Calculated properties

With r2SCAN ΔSCF on r2SCAN+rVV10 geometries, we obtain for a surface Ga atom (bonded to H and 3 O; 1.9 Å below the adsorbate-free surface's top heavy atom) beside reacted SiH(NMe2)3 (split into C6H18N3Si (on O and Zn) and H (on Ga)) on bare a-InGaZnO₄ surface (areal coverage of 0.86 per square nanometer) (remark: its lab check passed, but had no case like this; one small patch, and a learned potential made the glass; other products may be lower) a ΔEB(Ga 2p3/2) relative to the substrate line of -0.14 eV, a ΔBE_initial(Ga 2p3/2) vs. substrate peak of -0.18 eV and a relaxation contribution to the Ga 2p3/2 chemical shift with respect to the substrate peak of 0.04 eV.

With PBEsol ΔSCF on r2SCAN+rVV10 geometries, we obtain for a Ga atom (bonded to 3 C, and to O of the surface) of intact adsorbed GaEt3 on hydroxylated α-Al₂O₃(0001) (15.3 bridging OH/nm²) (areal coverage of 0.73 per square nanometer) (remark: not checked against measurements) a core-level Ga 2p3/2 binding-energy shift (relative to Ga bonded to 3 C in gaseous GaEt3) of -2.11 eV.

Calculations on a Ga atom (bonded to 3 C, and to 3 Ru of the surface) of intact adsorbed GaMe3 on bare Ru(0001) (coverage 0.99 per nm²) with RPBE ΔSCF on r2SCAN+rVV10 geometries (remark: not checked against measurements; at best metastable, as a reacted form is lower) yield a core-level Ga 2p3/2 binding-energy shift (relative to Ga bonded to 3 C in gaseous GaMe3, after adding the adsorbate-free surface's work function) of -1.99 eV.

Calculations on a Ga atom (bonded to 3 C, and to N of the surface) of intact adsorbed GaEt3 on β-Si₃N₄(0001) surface with 6.0 NH₂ and 6.0 NH groups per nm² (areal coverage of 0.67 per square nanometer) with r2SCAN ΔSCF on r2SCAN+rVV10 geometries (remark: not checked against measurements) yield a core-level Ga 2p3/2 binding-energy shift (relative to Ga bonded to 3 C in gaseous GaEt3) of -2.93 eV, an initial-state part of the Ga 2p3/2 shift (relative to Ga bonded to 3 C in gaseous GaEt3) of -1.88 eV and a final-state (screening) part of the Ga 2p3/2 shift (relative to Ga bonded to 3 C in gaseous GaEt3) of -1.05 eV.

With PBEsol ΔSCF on r2SCAN+rVV10 geometries, we obtain for a surface Ga atom (bonded to 3 As, and to O of the adsorbate; 0.5 Å below the adsorbate-free surface's top heavy atom; one of 2 alike) beside reacted O3 (split into O2 (on As and Ga) and O (on Ga)) on clean GaAs(110) (areal coverage of 0.74 per square nanometer) (remark: its lab check passed, but had no case like this; other products may be lower) a ΔEB(Ga 2p3/2) relative to the substrate line of 0.16 eV.

Calculations on a Ga atom (in C2H6Ga; bonded to 2 C, and to 2 O of the surface) of the adsorbed product of the step O-H* + GaMe3 → O-GaMe2* + CH4 on hydroxylated β-Ga₂O₃(010) surface with 5.8 terminal and 5.8 bridging OH groups per nm² (areal coverage of 0.73 per square nanometer) with PBEsol ΔSCF on r2SCAN+rVV10 geometries (remark: not checked against measurements; the product may have lower forms) yield a chemical shift of the Ga 2p3/2 binding energy referenced to Ga bonded to 3 C in trimethylgallium (TMG) vapor of -1.04 eV.

Calculations on a Ga atom (in C4H10Ga; bonded to 2 C, and to 4 W of the surface) of reacted GaEt3 (split into C4H10Ga (on W) and C2H5 (on W)) on bare W(110) surface (areal coverage of 0.88 per square nanometer) with PBEsol ΔSCF on r2SCAN+rVV10 geometries (remark: not checked against measurements; other products may be lower) yield a core-level Ga 2p3/2 binding-energy shift (relative to Ga bonded to 3 C in gaseous GaEt3, after adding the adsorbate-free surface's work function) of -1.68 eV.

Calculations on a Ga atom (bonded to 3 O of the surface) of the adsorbed product of the step O-H* + (O)2GaEt* → (O)3Ga* + C2H6 (earlier: GaEt3 binds at O-H and loses Et as C2H6, then the grafted group loses Et as C2H6 to another O-H) on amorphous SiO2 with 4.1 OH per nm² (coverage 0.69 per nm²) with r2SCAN ΔSCF on r2SCAN+rVV10 geometries (remark: not checked against measurements; one small patch, and a learned potential made the glass; the surface is metastable, as it has a lower form; the product may have lower forms) yield a core-level Ga 2p3/2 binding-energy shift (relative to Ga bonded to 3 C in gaseous GaEt3) of 2.50 eV, an initial-state part of the Ga 2p3/2 shift (relative to Ga bonded to 3 C in gaseous GaEt3) of 2.22 eV and a final-state (screening) part of the Ga 2p3/2 shift (relative to Ga bonded to 3 C in gaseous GaEt3) of 0.28 eV.